DFT results

r²SCAN+rVV10 run on MnHfF6 (space group R-3) (remark: doubtful: it relaxed to a cell whose proportions differ from the given one's by over 8%) finished: hole effective mass (harmonic mean over directions) = 2.820 m_0, largest on-site spin moment = 4.434 μB
GGA-PBEsol run on Ba3TiSe5 (space group I4/mcm, No. 140) finished: hole effective mass (harmonic mean over directions) = 0.465 m_0, isotropic shear modulus μ (Hill approximation) = 21.87 GPa, VRH-averaged elastic modulus E = 55.01 GPa, stiffness matrix element C11 = 55.65 GPa, stiffness matrix element C12 = 22.46 GPa
GGA-PBEsol run on ordered CsMg0.5Cd0.5As (space group P-4m2, No. 115) finished: hole effective mass (harmonic mean over directions) = 0.482 m_0, isotropic shear modulus μ (Hill approximation) = 15.45 GPa, VRH-averaged elastic modulus E = 37.27 GPa, stiffness matrix element C11 = 57.79 GPa, stiffness matrix element C12 = 7.66 GPa
GGA-PBEsol run on ScGa4AlN6 (space group P3m1, No. 156) finished: hole effective mass (harmonic mean over directions) = 0.657 m_0, isotropic shear modulus μ (Hill approximation) = 85.15 GPa, VRH-averaged elastic modulus E = 220.6 GPa, stiffness matrix element C11 = 316.6 GPa, stiffness matrix element C12 = 120.7 GPa
rMGGAC run on Tl2MgSiS4 (space group I-42m, No. 121) finished: hole effective mass (harmonic mean over directions) = 0.702 m_0
GGA-PBEsol run on Al4CO4 (space group I-4, No. 82) finished: hole effective mass (harmonic mean over directions) = 5.088 m_0, isotropic shear modulus μ (Hill approximation) = 60.80 GPa, VRH-averaged elastic modulus E = 156.7 GPa, stiffness matrix element C11 = 175.8 GPa, stiffness matrix element C12 = 88.82 GPa
LDA run on Na3TaSe4 (space group I-42m, No. 121) finished: hole effective mass (harmonic mean over directions) = 3.217 m_0
GGA-PBEsol run on MgCd2Zn2Te5 (space group R3m) finished: hole effective mass (harmonic mean over directions) = 0.223 m_0